Computed values

vapor-phase conversion of MoF6 and AlH(CH3)2 into MoHF5 and Al(CH3)2F by exchange of ligands
functional: transition-state theory with Eckart tunneling on PW6B95-D3(BJ)//ωB97X-D3(BJ)
remark: not checked against measurements; overstated, as the saddle lies below the reactants; the pair may be trapped as a complex
log10 of the bimolecular rate constant in cm³/(molecule·s) at 100 °C (high-pressure limit): -13.0
log10 of the bimolecular rate constant in cm³/(molecule·s) at 200 °C (high-pressure limit): -13.2
log10 of the bimolecular rate constant in cm³/(molecule·s) at 300 °C (high-pressure limit): -13.3
log10 of the bimolecular rate constant in cm³/(molecule·s) at 400 °C (high-pressure limit): -13.4

NiAl [Pm-3m], Na migration by the vacancy mechanism, on Ni's site, paired with a vacancy of Ni
functional: DFT-r2SCAN
net atomic charge of Na from Bader analysis, lowest-energy state: 0.70 e
μ(Na) in the lowest-energy state: 0.0 μB
ΔV_rel (ground state): 6.8 Å3
shortest Na–Al interatomic distance in the most stable configuration: 2.60 Å
shortest Na–Ni interatomic distance in the most stable configuration: 2.87 Å

gas-phase ion-pair formation e⁻ + Ru(PhEt)(chd) → Ru(chd)⁻ + PhEt⁺ + e⁻, PhEt: ethylbenzene, chd: 1,3-cyclohexadiene
functional: B2GP-PLYP-D3(BJ)//ωB97X-D3(BJ)
remark: not checked against measurements
0 K thermochemical limit for the reaction: 11.92 eV

clean copper (111) surface, reaction [C4H10O3P]* + HfCp(NMe2)3 → NMe2* + [C4H10O3P]Hf(C5H5)(NMe2)2* (HfCp(NMe2)3 = (cyclopentadienyl)tris(dimethylamido)hafnium) at a full inhibitor layer of butylphosphonic acid (bound by BuPO3H2 → PC4H10O3* + ½ H2; 5.4 per nm²), 1.48 nm² supercell, gas pressure 10 Pa
functional: transition-state theory on r²SCAN+rVV10
remark: not checked against measurements; a higher saddle may lie on the way; a surface atom is drawn up, over an unknown barrier; an inhibitor lifts off the surface, over an unknown barrier; from a constrained structure, not a true saddle; the true top may be higher; with estimated vibrations
E_a(from adsorbed state, 250 °C) in the Arrhenius rate law: 1.26 eV
log₁₀ of the Arrhenius prefactor for the surface reaction starting from the adsorbed state, in s⁻¹, at 250 °C: 12.7
common logarithm of the forward reaction rate coefficient (per second, from the adsorbed state) at 250 °C: 0.6
log10 of the site-normalized forward reaction rate in s⁻¹ at 250 °C, treating the reaction as irreversible: -9.9

zinc-blende GaAs [F-43m], Cl on As's site, neutral, Cl relaxed off the site, 1e20 defects/cm³, 300 K, relaxation-time approximation
functional: HSE06 (partly with r²SCAN force constants) + T-matrix and Boltzmann transport
remark: the same calculation in r2SCAN missed its lab check; rough, as an atom is too loosely held to be harmonic
frequency up to which the spectral thermal conductivity integrates to 50% of κ_lat: 2.1 THz
phonon mean free path (MFP) at which cumulative κ reaches 50% of the total: 38 nm

Cl_O defect in a-In-Ga-Zn-O with a cation ratio of In:Ga:Zn = 1:3:2, O site, defect-free cell: d(O–Ga) = 1.79 Å, d(O–Zn) = 1.94, 2.10 Å, d(O–In) = 2.41 Å
functional: DD-PBE0
remark: a learned potential made the glass; not checked against measurements; one site in one model
ΔE for filling V_O with ½Cl2 (q = 0 → +1, E_F = E_CBM, negative if favorable): 0.07 eV
ΔE for filling V_O with ½Cl2 (q = +2 → +1, E_F = E_CBM, negative if favorable): -2.51 eV

gas-phase reaction AsMe2(SiH3) → AsMe2 + SiH3
functional: ωB97M(2)//PBE0-D3(BJ)
DH_298 (bond dissociation enthalpy): 269.0 kJ/mol

unsupported 12-cation-layer (100) slab cleaved from ferroelectric o-HfO2 (Pca21), without surface passivation, polar axis along [001]
functional: one-shot HSE06 on r²SCAN+rVV10 orbitals and geometries
remark: not checked against measurements
specific surface energy (mean of both faces): 1.54 J m-2
energy measured from that of the bulk P21/c monoclinic structure: 273.8 meV per cation
bulk energy of the parent phase with respect to monoclinic P21/c bulk: 71.9 meV per cation

amorphous InGaZnO4, In atom (neighbours O at 2.06, 2.13, 2.13, 2.24 and 2.33 Å; nearest metal In at 3.22 Å; 2.09 Å from the defect) at an O vacancy (charge +1; the missing O was bonded to 2 In, 1 Ga and 1 Zn; nearest metals In at 1.8 Å, In at 2.1 Å, Ga at 2.1 Å, Zn at 2.7 Å and In at 3.1 Å)
functional: LAK on r²SCAN geometries
remark: not checked against measurements; a learned potential made the glass; the isotropic part lacks core polarization
¹¹⁵In isotropic hyperfine coupling constant: 1152 MHz
A_min(¹¹⁵In) (hyperfine principal value of smallest magnitude): 1109 MHz
principal ¹¹⁵In hyperfine coupling constant of intermediate magnitude: 1111 MHz
largest-magnitude principal value of the ¹¹⁵In hyperfine tensor: 1235 MHz

gaseous RuHCl3, name: trichlorohydridoruthenium
functional: CCSD(T)//ωB97X-D3(BJ)
remark: not checked against measurements; a ground state's spin is unsure
vertical IE: 9.49 eV
ionization energy (adiabatic, cation rearranged): 9.57 eV
adiabatic electron affinity E_ea: 3.35 eV
anion vertical electron detachment energy (VEDE): 3.61 eV

the gas-phase dissociative electron attachment e⁻ + InF(NH2)2 → In(NH2)2 + F⁻
functional: r²SCAN-D4//ωB97X-D3(BJ)
remark: not checked against measurements
0 K thermochemical limit for the reaction: 1.50 eV

amorphous In2O3 (a-In2O3), In atom (neighbours O at 2.10, 2.25, 2.25, 2.26, 2.27 and 2.28 Å; nearest metal In at 3.19 Å), pristine, quenched model 3
functional: LAK ΔSCF on r²SCAN geometries
remark: not checked against measurements; a learned potential made the glass
In 3d BE shift vs. mean In BE of the defect-free film: 0.16 eV

amorphous In-Ga-Zn oxide (In:Ga:Zn = 1:3:6), H atom (neighbours Ga at 1.57 Å (which has 3 O); nearest O at 2.65 and 2.81 Å; H at 1.70 Å) at an O vacancy holding two H (charge +2; as one H on metal and a hydroxyl; the missing O was bonded to 1 In, 1 Ga and 1 Zn; nearest metals Ga at 2.1 Å, Zn at 2.5 Å, In at 2.7 Å, Zn at 3.3 Å and Ga at 3.5 Å)
functional: LAK on r²SCAN geometries
remark: such values missed their lab check, which had only other elements; a learned potential made the glass
²H NMR quadrupolar coupling parameter C_Q: 0.072 MHz
electric field gradient asymmetry parameter: 0.18

H-containing amorphous SiBCN (8 at.% H, simulated as Si28B24N54C8H10), one CO2 molecule, static, min.-energy site, 1 cell, d(center–nearest atom) = 2.78 Å in pristine glass, min. contact d(O···H) = 2.20 Å
functional: r²SCAN+rVV10
remark: the glass is a bond-switching model; for the intact gas, which may also react with the glass
harmonic vibrational frequency of the guest's highest mode with the glass atoms frozen: 2390 cm^-1
ω_harm of the guest (2nd highest mode, fixed host): 1340 cm^-1
3rd highest guest harmonic frequency in the frozen-host approximation: 620 cm^-1
4th highest guest harmonic frequency in the frozen-host approximation: 570 cm^-1
5th highest guest harmonic frequency in the frozen-host approximation: 200 cm^-1
6th highest guest harmonic frequency in the frozen-host approximation: 140 cm^-1

ZrO2 (polar orthorhombic Pca2₁) doped with Gd on 6.25% of the cation sublattice and charge-balanced by vacancies on 1.56% of O sites, (001) epitaxial film, biaxial strain of 0%, alloy modelled by one Zr30Gd2O63 SQS, spatially uniform switching by oxygen transit through the metal planes, via Pbcm
functional: DFT-r2SCAN
remark: not checked against measurements
barrier height for polarization switching: 160.6 meV per formula unit
energy difference between the reversed and initial states at fixed dopant positions: 15.6 meV per formula unit
spontaneous polarization P_s (half the switched charge along c): 68.8 μC/cm²

H-terminated Si0.5Ge0.5(100)-(2×1) surface with one H per dimer atom, etch step (*Ge)2(*GeH)SiF + HF(g) + H2O(g) → (*Ge)2SiF2 + *GeH2 + H2O(g) (HF breaking the Si-Ge dimer bond, with H2O as the proton's relay), bonded neighbors of one Si in the initial state: F (1.61 Å), Ge (2.38 Å), Ge (2.39 Å), Ge (2.45 Å), lateral cell area 1.22 nm²
functional: r²SCAN+rVV10
remark: one random arrangement of the alloy; the saddle covers only a later part of the step
Si-F separation at the saddle point (bond formed in the reaction): 1.67 Å
O-H separation at the saddle point (bond formed in the reaction): 1.01 Å
Ge-H separation at the saddle point (bond formed in the reaction): 2.14 Å
F-H separation at the saddle point (bond broken in the reaction): 1.54 Å
O-H separation at the saddle point (bond broken in the reaction): 1.04 Å
Si-Ge separation at the saddle point (bond broken in the reaction): 3.35 Å